DFT results

Formula  Symmetry  Case  Method  Remark  Relative energy vs. the C2 ordering with 100% heteroatomic pairs [meV atom⁻¹]
MgZnAs₂O₇  C2  C2 site ordering, fraction of unlike pairs = 33%  SevenNet-0+D3(BJ) (machine-learned potential)  doubtful: the cells may differ in a second way, such as a distortion that only some of them made, so their differences needn't come from the stated change  1.202
LuScSi2O7  C2/m  C2 order with 67% unlike pairs  r2SCAN  doubtful: a label or description may not fit the structure that was computed  0.426